Calculated properties

At the ωB97M-V//ωB97X-D3(BJ) level, the gas-phase dissociation GaH3(thf) → GaH3 + THF (thf: tetrahydrofuran) (remark: not checked against measurements) shows a bond dissociation energy D_0 of 0.70 eV.

At the PBE0-D3(BJ)//ωB97X-D3(BJ) level, the gas-phase dissociation SiMe3(NC4H8) → SiMe3 + NC4H8 (ligand: pyrrolidino) (remark: not checked against measurements) shows a bond dissociation energy D_0 of 3.81 eV.

According to PBE0-D3(BJ)//ωB97X-D3(BJ), the gas-phase dissociation Sr(OH)2 → Sr(OH) + OH (remark: not checked against measurements) has a bond dissociation energy D_0 of 4.26 eV.

At the B2GP-PLYP-D3(BJ)//ωB97X-D3(BJ) level, the gas-phase dissociation SiCl4(NHMe2) → SiCl4 + HNMe2 (remark: not checked against measurements) shows a bond dissociation energy D_0 of 0.18 eV.

At the B2GP-PLYP-D3(BJ)//ωB97X-D3(BJ) level, the gas-phase dissociation AlMe(OH) → AlMe + OH (remark: not checked against measurements) shows a bond dissociation energy D_0 of 4.00 eV.

According to CCSD(T)//ωB97X-D3(BJ), the reaction AlO(OH)(g) → Al(OH)(g) + O(g) (remark: not checked against measurements) has a bond dissociation energy D_0 of 4.35 eV.

At the CCSD(T)//ωB97X-D3(BJ) level, the gas-phase dissociation B(tBu)Cl2 → BCl2 + tBu (remark: not checked against measurements) shows a bond dissociation energy D_0 of 4.18 eV.

According to ωB97M-V//ωB97X-D3(BJ), the gas-phase dissociation HfCl(OEt) → HfCl + OEt (remark: not checked against measurements; the spin-orbit correction may lower a closed shell slightly too much; a structure keeps a stray imaginary mode) has a bond dissociation energy D_0 of 5.31 eV.

At the CCSD(T)//ωB97X-D3(BJ) level, the gas-phase dissociation InHF → InH + F (remark: not checked against measurements) shows a bond dissociation energy D_0 of 3.55 eV.

According to B2GP-PLYP-D3(BJ)//ωB97X-D3(BJ), the gas-phase dissociation MgEt2 → MgEt + C2H5 (remark: not checked against measurements) has a bond dissociation energy D_0 of 2.26 eV.

At the r2SCAN-D4//ωB97X-D3(BJ) level, the reaction HNCO(g) → HNC(g) + O(g) (parent molecule: isocyanic acid) (remark: not checked against measurements) shows a bond dissociation energy D_0 of 6.14 eV.

According to B2GP-PLYP-D3(BJ)//ωB97X-D3(BJ), the gas-phase dissociation Ti(OH) → Ti + OH (remark: not checked against measurements; a ground state's spin is unsure) has a bond dissociation energy D_0 of 4.35 eV.

According to ωB97M-V//ωB97X-D3(BJ), the gas-phase dissociation HNMe2 → NHMe + CH3 (parent molecule: dimethylamine) (remark: not checked against measurements) has a bond dissociation energy D_0 of 3.43 eV.

According to r2SCAN-D4//ωB97X-D3(BJ), the reaction TiFCl3(g) → TiCl3(g) + F(g) (remark: not checked against measurements) has a bond dissociation energy D_0 of 5.77 eV.

According to PBE0-D3(BJ)//ωB97X-D3(BJ), the reaction IrO4(g) → IrO3(g) + O(g) (remark: not checked against measurements; the double hybrid and the other functionals disagree) has a bond dissociation energy D_0 of 2.34 eV.

At the PBE0-D3(BJ)//ωB97X-D3(BJ) level, the reaction AlF(NH2)(g) → Al(NH2)(g) + F(g) (remark: not checked against measurements) shows a bond dissociation energy D_0 of 4.89 eV.

At the ωB97M-V//ωB97X-D3(BJ) level, AlCl2(PH3)(g) dissociating to AlCl2(g) and PH3(g) (remark: not checked against measurements) shows a bond dissociation energy D_0 of 0.46 eV.

According to ωB97M-V//ωB97X-D3(BJ), the gas-phase dissociation SiF3(SMe) → SiF2(SMe) + F (remark: not checked against measurements) has a bond dissociation energy D_0 of 6.88 eV.

At the CCSD(T)//ωB97X-D3(BJ) level, the reaction SiF3(NCO)(g) → SiF2(NCO)(g) + F(g) (remark: not checked against measurements) shows a bond dissociation energy D_0 of 7.07 eV.

According to B2GP-PLYP-D3(BJ)//ωB97X-D3(BJ), the gas-phase dissociation IrOCl2 → IrOCl + Cl (remark: not checked against measurements) has a bond dissociation energy D_0 of 2.90 eV.

At the B2GP-PLYP-D3(BJ)//ωB97X-D3(BJ) level, the gas-phase dissociation guan → (CH3)2CHNC(N(CH3)2)NC(CH3)2 + H (parent molecule: the neutral radical of the N,N'-diisopropyl-2-dimethylamidoguanidinato ligand) (remark: not checked against measurements) shows a bond dissociation energy D_0 of 0.93 eV.

According to CCSD(T)//ωB97X-D3(BJ), the gas-phase dissociation GaMeI2 → GaMeI + I (remark: not checked against measurements) has a bond dissociation energy D_0 of 3.07 eV.

According to ωB97M-V//ωB97X-D3(BJ), the gas-phase dissociation SiMe(OEt) → Si(OEt) + CH3 (remark: not checked against measurements) has a bond dissociation energy D_0 of 3.22 eV.

According to r2SCAN-D4//ωB97X-D3(BJ), the gas-phase dissociation SnCl3(NMe2) → SnCl2(NMe2) + Cl (remark: not checked against measurements) has a bond dissociation energy D_0 of 3.09 eV.

According to PBE0-D3(BJ)//ωB97X-D3(BJ), the gas-phase dissociation NbF4 → NbF3 + F (remark: not checked against measurements; a ground state's spin is unsure) has a bond dissociation energy D_0 of 5.60 eV.

According to PBE0-D3(BJ)//ωB97X-D3(BJ), the gas-phase dissociation Mo(Me-amd) → Mo + Me-amd (Me-amd: N,N'-dimethylacetamidinato) (remark: not checked against measurements) has a bond dissociation energy D_0 of 2.55 eV.

At the CCSD(T)//ωB97X-D3(BJ) level, the gas-phase dissociation GeMeBr2 → GeMeBr + Br (remark: not checked against measurements) shows a bond dissociation energy D_0 of 1.99 eV.

According to PBE0-D3(BJ)//ωB97X-D3(BJ), the gas-phase dissociation SiF(OMe)2 → Si(OMe)2 + F (remark: not checked against measurements) has a bond dissociation energy D_0 of 4.53 eV.

At the r2SCAN-D4//ωB97X-D3(BJ) level, the gas-phase dissociation ZnEt2 → ZnEt + C2H5 (remark: not checked against measurements) shows a bond dissociation energy D_0 of 2.55 eV.

At the B2GP-PLYP-D3(BJ)//ωB97X-D3(BJ) level, the gas-phase dissociation AsH2(vinyl) → AsH(vinyl) + H (remark: not checked against measurements) shows a bond dissociation energy D_0 of 2.89 eV.

According to ωB97M-V//ωB97X-D3(BJ), the reaction TaF3Cl2(g) → TaF2Cl2(g) + F(g) (remark: not checked against measurements) has a bond dissociation energy D_0 of 5.65 eV.

According to ωB97M-V//ωB97X-D3(BJ), the gas-phase dissociation Y(OH)2 → Y(OH) + OH (remark: not checked against measurements) has a bond dissociation energy D_0 of 4.85 eV.